Simulation summary

FeIrB(010) surface [Fdd2, no. 43], slab thickness = 9.7 Å / DFT-PBEsol / WF: 5.27 eV
Na3Ca2TaO6 [Fddd, no. 70], point defect N_O (site 1 of 2), substituted fraction x = 1/12 / DFT-HSE06 / substitution energy E_sub: 5.61 eV
Ti4SnSiN2 [P-6m2, no. 187], neutral point defect Sn_Ti (site 2 of 2), 32 atoms per supercell, pure elements as reference / DFT-HSE06 (remark: doubtful: it includes the strain energy of another functional's geometry) / formation enthalpy: 5.64 eV
IrSn [P-3m1], Sr substituting for Ir, 1 in 18 / DFT-r2SCAN / electronic density of states near the Fermi level (within about 0.4 eV): 0.401 states/eV per atom
YZn2Ga, (10-10) film, about 7 Å thick (on the ordered crystal's own axes), with Dy for the outermost Y / DFT-PBEsol / electronic density of states near the Fermi level (within about 0.2 eV): 1.278 states/eV per atom / DOS spin polarization near EF: -65.62 % / maximum local spin moment: 4.550 μB
Pt7Ag5(100) surface [P2/m, no. 10], slab thickness = 5.9 Å / PET-OMAD-S (machine-learned potential) / surface formation energy: 1.82 J m-2
Li2PdBr6 [P-31m], sheet, 2 layers / vdW-DF2 / E_vac − E_VBM: 7.33 eV
NbIr8(110) surface [I4/mmm, no. 139], slab thickness = 5.8 Å / HISS (remark: doubtful: it includes the strain energy of another functional's geometry) / surface formation energy: 3.34 J m-2